Simulation summary

r2SCAN ΔSCF on r2SCAN+rVV10 geometries predicts that a C atom (bonded to 2 O and C) of intact adsorbed acetic acid on bare Ir(111) (coverage 0.98 per nm²) has a BE(C 1s) relative to the Fermi edge with single-line experimental calibration of 287.72 eV.
HSE06 ΔSCF on r2SCAN+rVV10 geometries gives a C atom (in a molecule with no bond to the surface; bonded to O and Co; one of 2 alike) of intact adsorbed CoCp(CO)2 on α-cristobalite SiO2(101) surface with 4.9 single silanol groups per nm² (surface coverage 0.61 nm⁻²) (remark: its lab check passed, but had no case like this) an EB(C 1s) (adsorbate-free surface E_vac = 0, calibrated to one experimental line) of 293.60 eV.
r2SCAN ΔSCF on r2SCAN+rVV10 geometries gives a C atom (in C4CrO4; bonded to O and Cr, and to 2 Ru of the surface) of reacted Cr(CO)6 (split into C4CrO4 (on Ru) and 2 × CO (on Ru)) on adsorbate-free Ru (0001) facet (surface coverage 0.99 nm⁻²) (remark: its lab check passed, but had no case like this; other products may be lower) a BE(C 1s) relative to the Fermi edge with single-line experimental calibration of 284.83 eV.
HSE06 ΔSCF on r2SCAN+rVV10 geometries predicts that a C atom (bonded to 2 H, O and C) of intact adsorbed EtOH on fluorinated monoclinic HfO2(-111), with 18.3 F per nm² (coverage 0.76 per nm²) (remark: its lab check passed, but had no case like this; the surface is metastable, as it has a lower form; a bond of the surface opens) has an EB(C 1s) (adsorbate-free surface E_vac = 0, calibrated to one experimental line) of 292.97 eV.
HSE06 ΔSCF on r2SCAN+rVV10 geometries gives a C atom (in C2H5; bonded to 3 H and C) of reacted C2H4 (turned into C2H5 (with H from the slab, on Si)) on H/Si(111) (1 ML, one H on each top Si) (surface coverage 0.87 nm⁻²) (remark: other products may be lower) an EB(C 1s) (adsorbate-free surface E_vac = 0, calibrated to one experimental line) of 289.39 eV.
PBEsol ΔSCF on r2SCAN+rVV10 geometries gives a C atom (bonded to H and 2 C; one of 5 alike) of intact adsorbed benzaldehyde on TiN(111), with a full layer of O in the places of the next N, and H on one O in three (coverage 1.08 per nm²) (remark: its lab check passed, but had no case like this; an idealized termination; a bond of the surface opens) a BE(C 1s) relative to the Fermi edge with single-line experimental calibration of 284.40 eV.
HSE06 ΔSCF on r2SCAN+rVV10 geometries gives a C atom (bonded to 3 H and C; one of 6 alike) of gaseous tris(acetylacetonato)cobalt (Co(acac)3) (free molecule) a C 1s BE (vs. E_vac, one-point calibration to experiment) of 290.42 eV and a C 1s BE shift from C with 4 bonded H neighbors in CH4 vapor of -0.42 eV.
RPBE ΔSCF on r2SCAN+rVV10 geometries predicts that a C atom (bonded to 3 H and C; one of 4 alike) of intact adsorbed Hf(NEtMe)4 on Si-terminated bare CoSi2(111) surface (outermost trilayer Si-Co-Si) (surface coverage 0.91 nm⁻²) (remark: its lab check passed, but had no case like this; the hole is probably overscreened in this small cell) has a BE(C 1s) relative to the Fermi edge with single-line experimental calibration of 285.45 eV.
PBEsol ΔSCF on r2SCAN+rVV10 geometries gives a C atom (in C5H7O; bonded to H and 2 C) of reacted acetylacetone (enol) (split into C5H7O (on Ta) and OH (on Ta)) on adsorbate-free cubic-phase TaN(100) with structural distortion (surface coverage 0.65 nm⁻²) (remark: its lab check passed, but had no case like this; the thin slab distorts; the surface is metastable, as it has a lower form; the slab is probably too thin, so it may be 0.4 eV off; other products may be lower) a BE(C 1s) relative to the Fermi edge with single-line experimental calibration of 283.98 eV.
HSE06 ΔSCF on r2SCAN+rVV10 geometries predicts that a C atom (bonded to H, 2 C and Ru; one of 10 alike) of intact adsorbed RuCp2 on clean a-InGaZnO4 slab (surface coverage 0.86 nm⁻²) (remark: its lab check passed, but had no case like this; one small patch, and a learned potential made the glass; a bond of the surface opens) has an EB(C 1s) (adsorbate-free surface E_vac = 0, calibrated to one experimental line) of 291.42 eV.
r2SCAN ΔSCF on r2SCAN+rVV10 geometries predicts that a C atom (in C2H7Si; bonded to 3 H and Si; one of 2 alike) of reacted SiHMe3 (split into C2H7Si (on Al and O) and CH3 (on Al)) on bare (0001) surface of α-Al2O3 (surface coverage 0.73 nm⁻²) (remark: its lab check passed, but had no case like this; other products may be lower) has an EB(C 1s) (adsorbate-free surface E_vac = 0, calibrated to one experimental line) of 289.34 eV.
PBEsol ΔSCF on r2SCAN+rVV10 geometries predicts that a C atom (in C6H15O3Ti; bonded to H, O and 2 C; one of 2 alike) of the adsorbed product of the step O-Ti(OiPr)3* + H2O → O-Ti(OH)(OiPr)2* + iPrOH (earlier: Ti(OiPr)4 binds at O-H and loses OiPr as iPrOH) on hydroxylated anatase TiO2(001) surface (4.7 terminal OH/nm²) (surface coverage 0.78 nm⁻²) (remark: its lab check passed, but had no case like this; the real surface's full reconstruction is left out; the product may have lower forms) has an EB(C 1s) (adsorbate-free surface E_vac = 0, calibrated to one experimental line) of 291.51 eV.